{"compound": "aqueous [Hf(C7H5O2)(OH)3(H2O)2]", "system": "pentagonal bipyramidal, singlet, ligand bound by 2 carboxyl O; ligand, in any protonation state: benzoate", "method": "B3LYP-D4/C-PCM with 12 explicit outer waters", "mean bond length from Hf to the ligand's carboxyl O [Å]": 2.318, "mean bond length from Hf to hydroxide [Å]": 2.059, "mean bond length from Hf to water [Å]": 2.284, "number of hydrogen bonds donated to the outer waters": 6, "number of hydrogen bonds accepted from the outer waters": 8}
{"compound": "InGaZnO4 (R3m) with P on 11.1% of the Ga sites (1.4×10²¹ cm⁻³)", "system": "crystal with Ga and Zn in separate layers, periodic array of neutral dopants, at the undoped r2SCAN lattice, site symmetry m, no spin-orbit coupling", "method": "TASK on r²SCAN geometries", "remark": "not checked against measurements; another form is close in energy, and other methods may prefer it", "number of free electrons per dopant": 2}
{"compound": "amorphous GaZnO_x (Ga/Zn = 1/1)", "system": "O atom (bonded to 2 Ga and 1 Zn; 2.57 Å from the defect) at an O vacancy holding one H (charge +1; as H on metal; the missing O was bonded to 1 Ga and 3 Zn; nearest metals Zn at 1.9 Å, Zn at 1.9 Å, Ga at 2.0 Å, Zn at 2.4 Å and Zn at 3.7 Å)", "method": "r2SCAN meta-GGA", "remark": "not checked against measurements; a learned potential made the glass; without the cell's charged background, about 0.2 eV higher per unit of positive charge; with the core hole its sign may differ", "initial-state O 1s binding-energy shift (relative to its element's mean in the defect-free film) [eV]": -0.26, "initial-state O 1s binding-energy shift (relative to the same atom without the defect) [eV]": 0.48}
{"compound": "niobium disilicide (NbSi2)", "space_group": "P6222, No. 180", "system": "boron trapped by the silicon vacancy", "method": "RPBE on rescaled r²SCAN geometries", "remark": "not checked against measurements", "log10 of the vacancies per host atom needed to trap half of the B (100 °C)": -24.7, "log10 of the vacancies per host atom needed to trap half of the B (400 °C)": -14.3, "log10 of the vacancies per host atom needed to trap half of the B (800 °C)": -9.5}
{"compound": "zinc-blende-type ZnS alloyed with Mg at a cation fraction of 41.7%", "system": "0 GPa, Zn28Mg20S48 quasirandom supercell, single configuration", "method": "r²SCAN+rVV10", "remark": "not checked against measurements", "energy relative to the wurtzite phase [meV per formula unit]": 2.0}
{"compound": "YF3(010) facet", "system": "reaction YBr2* + F* + SiBr4(g) → YBr3* + SiFBr3(g) at a top Y atom (originally bonded to 8 F), A = 1.66 nm² per surface cell", "method": "RPBE//r²SCAN+rVV10", "remark": "not checked against measurements", "reaction energy of the ligand's uptake [eV]": -0.04}
{"compound": "outward diffusion of B at the Al/Ru-terminated RuAl(110) surface", "system": "1.3 B atoms/nm², from its most stable site 2.15 to 4.3 Å deep to that up to 2.15 Å deep", "method": "r²SCAN+rVV10 on rescaled rev-vdW-DF2 geometries", "remark": "not checked against measurements; the slab may have a lower magnetic state", "overall barrier (without zero-point energy) [eV]": 1.02}
{"compound": "rutile GeO2:Cl (P42/mnm) with Cl_O on 1.04% of O sites, 7.5×10²⁰ cm⁻³", "system": "periodic dopants in the neutral charge state, lattice vectors of the r2SCAN-relaxed undoped host, spin-orbit effects omitted", "method": "TASK on r²SCAN geometries", "remark": "the same calculation in HSE06 missed its lab check", "theoretical change in the band gap on doping (between the host-like band edges) [eV]": -0.022}
{"compound": "Si_i near the SiO2/Si3N4 interface", "system": "4.9 Å deep in a-SiO2 from interface 2, 3 O bonded in charge state +4, 1 O + 2 Si bonded in charge state -2", "method": "HSE06 hybrid DFT", "remark": "one site in one model; shallow levels aren't counted; includes a wider rearrangement of the stack; probably a metastable form; the defect moves or rebonds away from this site; its depth differs with its charge", "stable charge with the Fermi level at the VBM of amorphous Si3N4 [e]": 3}
{"compound": "cubic boron arsenide", "system": "Sb incorporated on the B sublattice, total magnetic moment 1 μB for q = +1 and 0 μB for q = 0", "method": "DD-r²SCAN", "remark": "such values missed their lab check", "relaxation energy (charge +1, from the geometry of charge 0) [eV]": 0.24, "Huang Rhys factor (charge +1, from the geometry of charge 0)": 23, "effective phonon energy (charge +1, along the +1/0 configuration coordinate) [meV]": 10, "relaxation energy (charge 0, from the geometry of charge +1) [eV]": 0.11, "Huang Rhys factor (charge 0, from the geometry of charge +1)": 9.7, "effective phonon energy (charge 0, along the +1/0 configuration coordinate) [meV]": 12}
{"compound": "amorphous InZnO_x (In/Zn = 5/1)", "system": "In atom (bonded to 6 O; to 5 O without the defect; 2.88 Å from the defect) at interstitial H (charge -1; as a hydroxyl; nearest metals Zn at 2.4 Å, In at 2.6 Å, In at 2.6 Å, In at 2.7 Å and In at 2.9 Å)", "method": "LAK on r²SCAN geometries", "remark": "such values missed their lab check, which had only other elements; a learned potential made the glass; metals trap two of the electrons, and in HSE06 such forms are almost never as stable as charge +1; includes a lasting rearrangement of the glass", "quadrupole coupling C_Q of ¹¹⁵In [MHz]": 153}
{"compound": "the reaction Hf(CH3)2* → Hf(CH2)(CH3)* + H* on Si-terminated HfSi(210) (axes b < c < a)", "method": "rev-vdW-DF2", "C-H distance in the transition state (breaking bond) [Å]": 1.75, "magnitude of the transition state's imaginary frequency (rigid slab) [cm-1]": 896, "net Bader charge on the adsorbate in the transition state [e]": -0.28, "zero-point correction to the forward barrier [eV]": -0.15}
{"compound": "ordinary Al–O bond near the interface between the Al2O3 film and the As-terminated GaAs(001) surface", "system": "2.7 Å into the amorphous Al2O3 from interface 1, the upper As-terminated (001) face of GaAs against Al2O3, total charge 0, reaction: Al-O + H2 → Al-H + H-O", "method": "r²SCAN+rVV10", "remark": "one path at one site in one model; the bonds that change differ from those named; not checked against measurements", "energy of the initial state relative to the neutral site alone and H2 in the gas [eV]": 0.21, "energy of the transition state relative to the neutral site alone and H2 in the gas [eV]": 1.28, "energy of the final state relative to the neutral site alone and H2 in the gas [eV]": 0.51}
{"compound": "titanium nitride (TiN)", "space_group": "Fm-3m, No. 225", "system": "ordered alloy with W substituting for 1 of 8 Ti atoms, neutral Ti7WN8 cell of symmetry Fm-3m, in tension along [100], other stresses relaxed", "method": "r2SCAN meta-GGA", "transverse strain (along [010], at 13.6% tensile strain) [%]": -2.0, "transverse strain (along [010], at 15% tensile strain) [%]": -2.2, "transverse strain (along [010], at 17.5% tensile strain) [%]": -2.5}
{"compound": "gaseous AlI", "system": "name: aluminium monoiodide", "method": "binary-encounter-Bethe (BEB) theory on G0W0 levels//ωB97X-D3(BJ)", "remark": "not checked against measurements", "electron energy at the peak of the ionization cross section [eV]": 47}
{"compound": "Si/Sn co-substituted Pca2₁ HfO2 (Si on 6.25% of cation sites, Sn on 6.25% of cation sites)", "system": "0 GPa, Hf28Si2Sn2O64 quasirandom supercell, single configuration, single domain, 1-axis on the long axis, 3-axis on the polarization vector as defined from cubic fluorite", "method": "GGA-PBEsol", "remark": "not checked against measurements; the polar phase is strongly distorted", "piezoelectric constant e33 [C/m²]": -2.22, "piezoelectric constant e31 [C/m²]": -2.47, "piezoelectric constant e32 [C/m²]": -1.38, "piezoelectric constant e15 [C/m²]": -0.45, "piezoelectric constant e24 [C/m²]": 0.84}
{"compound": "hafnium silicate (HfSiO4)", "space_group": "I41/amd, No. 141", "system": "interstitial Be, in the lowest-energy configuration along its migration path", "method": "r2SCAN meta-GGA", "remark": "not checked against measurements", "lowest principal value of the elastic dipole (positive if it expands the crystal) (charge +2, Fermi level at the valence band top) [eV]": 3.6, "middle principal value of the elastic dipole (positive if it expands the crystal) (charge +2, Fermi level at the valence band top) [eV]": 6.1, "highest principal value of the elastic dipole (positive if it expands the crystal) (charge +2, Fermi level at the valence band top) [eV]": 7.2}
{"compound": "oxidation of the Si–Ge bond in SiH3-GeH3 (a cluster model of SiGe) by aqueous H2O2 in the presence of HCl", "system": "3 extra explicit H2O, preassociated etchant at 1 mol/L, concerted oxidation", "method": "ωB97M-V/SMD//B3LYP-D4", "remark": "this method missed its lab check; ωB97M-V's barriers for Ge and SiGe are far above those from measured etch rates", "gas-phase electronic part of the Gibbs energy barrier at 25 °C [kJ/mol]": 141.6, "continuum solvation part of the Gibbs energy barrier at 25 °C [kJ/mol]": -55.5, "zero-point part of the Gibbs energy barrier at 25 °C [kJ/mol]": -3.1, "thermal enthalpy part of the Gibbs energy barrier at 25 °C [kJ/mol]": 0.3, "entropic (-TΔS) part of the Gibbs energy barrier at 25 °C [kJ/mol]": 47.8}
{"compound": "(001)-oriented anatase TiO2 after surface hydroxylation (4.7 × 10¹⁴ terminal OH groups/cm²)", "system": "C atom (bonded to 3 H and Si; one of 2 alike) of intact adsorbed SiMe2(NMe2)2, surface coverage 0.78 nm⁻²", "method": "r²SCAN on r²SCAN+rVV10 geometries", "remark": "the real surface's full reconstruction is left out; at best metastable, as a reacted form is lower", "Bader charge of C (ground state) [e]": -0.74, "Bader charge of C (with the core hole, counting its charge) [e]": -1.44, "adsorbate's gain of Bader electrons with the core hole (which overstates the charge transfer)": 0.09, "range of the initial-state C 1s shifts over the like atoms (highest less lowest) [eV]": 0.21}
{"compound": "aluminum nitride (AlN)", "system": "Sr incorporated on the Al sublattice, charge +1, spin 1, about Cs symmetry, nucleus: Al with 4 N at 1.85 to 1.94 Å, 1.94 Å from the atom with the most spin, mean of 2 alike", "method": "r²SCAN on HSE06 geometries", "quadrupole coupling eQVzz/h of ²⁷Al [MHz]": 8.70, "net spin on the atom (in its Voronoi cell) [electrons]": -0.002}
{"compound": "the transition state of the gas-phase oxidative addition Pt(PF3)3 + CH4 → PtH(CH3)(PF3)3", "system": "singlet path", "method": "ωB97X-D3(BJ)", "magnitude of the imaginary frequency [cm-1]": 774, "total Hirshfeld charge on the first reactant's atoms [e]": 0.08}
{"compound": "Sn_3 cluster on monolayer MoTe2", "system": "lowest total energy among the structures sampled, no cluster-surface reaction", "method": "GGA-PBEsol", "remark": "the same calculation in r2SCAN+rVV10 missed its lab check", "binding energy per atom against isolated adatoms (positive if bound) [eV]": 1.26, "energy to detach one atom as an isolated adatom [eV]": 1.98}
{"compound": "fluorinated monoclinic HfO2(-111), with 18.3 F per nm², after adding 6.1 HF per nm²", "system": "one impact of a neutral 25 eV Ar atom, incident along the normal, on a line that passes 1.12 Å from H 2.2 Å below the top and 0.58 Å from O 2.9 Å below the top, slab at 0 K, depths below the host's highest atom, negative above it", "method": "r²SCAN molecular dynamics", "remark": "the total energy wasn't well conserved; one trajectory, not a mean", "kinetic energy of the slab (at 1.2 fs) [eV]": 0.00, "kinetic energy of the slab (at 7.1 fs) [eV]": 0.00, "kinetic energy of the slab (at 13 fs) [eV]": 0.00, "kinetic energy of the slab (at 18.9 fs) [eV]": 0.00, "kinetic energy of the slab (at 24.9 fs) [eV]": 0.01, "kinetic energy of the slab (at 30.8 fs) [eV]": 0.01}
{"compound": "a 6-atom Sn cluster on W(110), with half a layer of O in threefold hollows (2×1)", "system": "lowest form found, unreacted with the surface", "method": "RPBE", "remark": "the same calculation in r2SCAN+rVV10 missed its lab check; the flat form isn't level", "binding energy per atom against isolated adatoms (positive if bound) [eV]": -0.10, "energy to detach one atom as an isolated adatom [eV]": -0.06, "binding energy per atom against free atoms (positive if bound) [eV]": 2.72, "energy to split into adsorbed clusters of 3 and 3 atoms [eV]": -0.41}